Within r2SCAN+rVV10 with HSE06 band edges, F on O's site in Ba(OH)I (space group Pnma) (in the growth that favours it most) is found to have a defect formation energy with E_F halfway between the VBM and CBM of 2.49 eV.

Within r2SCAN meta-GGA, the (001) surface of Sr2Pd2In (space group C2/c) (ending in half a plane of In over Sr) is found to have a mean in-plane tensile surface stress of 1.0 N/m.

Ni and Si on each other's sites in Sc2Ni2Si3 (space group Cmcm) (charge: 0) was studied in r2SCAN meta-GGA, where its site-exchange energy for two neighboring atoms equals 0.58 eV.

The (510) surface of Ge5TeSe4 (space group C2/m) (ending in Ge5TeSe4 over Ge5TeSe4, from the bulk band edges) was studied in HSE06 hybrid DFT, where its E_vac − E_CBM equals 4.05 eV.

Within r2SCAN meta-GGA, a (0001)-oriented surface of CaZnGe (space group No. 194) (terminated by half a layer of Ca, with ZnGe beneath) is found to have a work function φ of 1.59 eV.

Within r2SCAN meta-GGA, the (101) surface of BaNi2P2 (space group I4/mmm) (ending in half a plane of Ba over Ni) is found to have a mean in-plane tensile surface stress of 0.6 N/m.

Within r2SCAN meta-GGA, B and Co on each other's sites in Co2B (space group I4/mcm) (charge: 0) is found to have a site-exchange energy for two neighboring atoms of 2.86 eV.

Within r2SCAN with HSE06 band edges, O-site Cl (Cl_O) in norsethite BaMg(CO3)2 (space group No. 167) (at the chemical potential limit most favorable to the defect) (remark: further charges may be stable) is found to have an energy of formation for net charge +1 with the electron chemical potential at the VBM of 0.07 eV, an energy of formation for net charge 0 with the electron chemical potential at the VBM of 3.56 eV and an energy of formation for net charge -1 with the electron chemical potential at the VBM of 7.06 eV.